First-principles data

| Formula | Symmetry | Case | Method | Remark | Result |
|---|---|---|---|---|---|
| IrAsTe | P2₁3, #198 | - | r²SCAN | - | low-frequency dielectric constant 21.6 |
| MgZnS2 | P-4m2 | - | r²SCAN | - | pressure derivative of the highest mode frequency 8.6 cm-1/GPa; Grüneisen parameter of the highest-frequency mode 1.67; minimum of −∂ln ω_i/∂ln V over modes with ω_i ≥ 50 cm-1 -1.1; bulk modulus 68 GPa |
| La2NiSnO6 | P21/c | - | r2SCAN+U and HSE06 | - | low-frequency dielectric constant 20.3 |
| Sr₃Al₂Si₂ | Immm, #71 | - | HSE06 + SOC | - | σ_cc/τ at zero doping and T = 300 K 11 ×10¹⁸ per Ω m s; σ_cc/τ at zero doping and T = 600 K 11 ×10¹⁸ per Ω m s; σ_cc/τ at zero doping and T = 900 K 11 ×10¹⁸ per Ω m s |
| GaV₂O₅ | C2/c, #15 | at 300 K | r2SCAN+U | - | κ_lat (a axis) 4.5 W/m·K; lattice contribution to the b-axis thermal conductivity 3.9 W/m·K; lattice thermal conductivity κ_l in the c direction 3.1 W/m·K |
| double perovskite Eu₂MgIrO₆ | - | - | PBEsol+U | - | highest polar LO phonon frequency 654 cm^-1 |
| SnC₂O₄ | C2/c, #15 | - | r2SCAN+rVV10 | - | pressure derivative of the highest mode frequency -1.0 cm-1/GPa; Grüneisen parameter of the highest-frequency mode -0.01; minimum of −∂ln ω_i/∂ln V over modes with ω_i ≥ 50 cm-1 -0.1; bulk modulus 19 GPa |
| Ni₃Ga₇ | Im-3m, #229 | - | r²SCAN | - | α_V/3 at 100 K 9.0 ppm/K; α_V/3 at 200 K 12.5 ppm/K; α_V/3 at 300 K 13.5 ppm/K; α_V/3 at 400 K 13.8 ppm/K; α_V/3 at 500 K 14.0 ppm/K; α_V/3 at 700 K 14.1 ppm/K |
| Mg2Si | Fm-3m | - | r²SCAN | - | one-dimensional r.m.s. amplitude of vibration of magnesium atoms at 0 K 0.060 Å; one-dimensional r.m.s. amplitude of vibration of silicon atoms at 0 K 0.052 Å |
| Ca₂Bi₂Se₅ | P-3m1, #164 | - | r2SCAN+rVV10 | - | phonon free energy F_ph(50 K) 22 meV per atom; phonon free energy F_ph(100 K) 17 meV per atom; phonon free energy F_ph(200 K) -9 meV per atom; phonon free energy F_ph(298 K) -45 meV per atom; phonon free energy F_ph(600 K) -202 meV per atom; phonon free energy F_ph(1000 K) -469 meV per atom |
| PtSnS | Pca2₁, #29 | at 600 K | r²SCAN | - | phonon frequency at 50% of cumulative κ_lat (grain size 100 nm) 64 cm^-1; phonon frequency at 90% of cumulative κ_lat (grain size 100 nm) 107 cm^-1 |
| Li₂In₂GeS₆ | Cc, #9 | - | r²SCAN | - | highest polar LO phonon frequency 440 cm^-1 |
| ZnCoPdO₄ | Imma, #74 | - | r2SCAN+U | - | mean onsite force constant of the zinc atoms 148 N/m; mean onsite force constant of the cobalt atoms 203 N/m; mean onsite force constant of the palladium atoms 584 N/m; mean onsite force constant of the oxygen atoms 213 N/m |
| YInS₃ | P2₁/m, #11 | p-type carriers | HSE06 + SOC | - | thermoelectric power (TEP) at 600 K with doping of 1e+18 per cubic centimetre 690 uV/K; thermoelectric power (TEP) at 600 K with doping of 1e+19 per cubic centimetre 492 uV/K; thermoelectric power (TEP) at 600 K with doping of 1e+20 per cubic centimetre 297 uV/K; thermoelectric power (TEP) at 600 K with doping of 1e+21 per cubic centimetre 125 uV/K |
| LaRhIrO₆ | P-31c, #163 | - | r²SCAN | - | mean onsite force constant of the lanthanum atoms 111 N/m; mean onsite force constant of the rhodium atoms 501 N/m; mean onsite force constant of the iridium atoms 677 N/m; mean onsite force constant of the oxygen atoms 199 N/m |
| Sr₂Ga₂SiO₇ | P2₁, #4 | - | r²SCAN | - | ν of the strongest IR band 996 cm^-1; highest infrared intensity among the vibrational modes 597 km/mol; IR intensity summed over all modes 6661 km/mol; highest polar LO phonon frequency 1033 cm^-1 |
| Ba(O₂)₃ | C2/c, #15 | - | r²SCAN | - | percentage change in lattice constant a for a volume change of 1% 0.29; Δb/b (%) per 1% ΔV/V 0.64; Δc/c (%) per 1% ΔV/V 0.07 |
| Al₁₀Ge₂O₁₉ | Cmc2₁, #36 | - | r²SCAN | - | ε_∞ 2.81; ionic contribution to the dielectric constant 4.50; index of refraction (n) 1.68; birefringence 0.005; reflectance R (hν < E_g) 0.064; α_el 31.1 Å³ per formula unit |
| PdF₃ | P321, #150 | at 300 K | r²SCAN | - | frequency below which phonons contribute 50% of κ_L 42 cm^-1; frequency below which phonons contribute 90% of κ_L 129 cm^-1 |
| BaYCuFeO₅ | P4mm, #99 | at 600 K | r2SCAN+U | - | κ_lat (a axis) 3.2 W/m·K; lattice contribution to the b-axis thermal conductivity 3.2 W/m·K; lattice thermal conductivity κ_l in the c direction 1.4 W/m·K |
| AgHfGe₂O₇ | C2, #5 | - | r²SCAN | has imaginary modes | largest imaginary phonon frequency -29 cm^-1; ω_max 934 cm^-1; highest zone-centre LO frequency 930 cm^-1 |
| ZrSn₂O₆ | P-31m, #162 | p-type carriers | r2SCAN + SOC | - | thermoelectric power (TEP) at 600 K with doping of 1e+18 per cubic centimetre 837 uV/K; thermoelectric power (TEP) at 600 K with doping of 1e+19 per cubic centimetre 638 uV/K; thermoelectric power (TEP) at 600 K with doping of 1e+20 per cubic centimetre 440 uV/K; thermoelectric power (TEP) at 600 K with doping of 1e+21 per cubic centimetre 244 uV/K |
| BeAlSiO₄(OH) | P2₁/c, #14 | conduction electrons | HSE06 + SOC | - | thermoelectric power (TEP) at 600 K with doping of 1e+18 per cubic centimetre -487 uV/K; thermoelectric power (TEP) at 600 K with doping of 1e+19 per cubic centimetre -292 uV/K; thermoelectric power (TEP) at 600 K with doping of 1e+20 per cubic centimetre -121 uV/K |
| NaBaSc(BO₃)₂ | R-3, #148 | - | r²SCAN | - | mean onsite force constant of the sodium atoms 38 N/m; mean onsite force constant of the barium atoms 116 N/m; mean onsite force constant of the scandium atoms 272 N/m; mean onsite force constant of the boron atoms 613 N/m; mean onsite force constant of the oxygen atoms 304 N/m |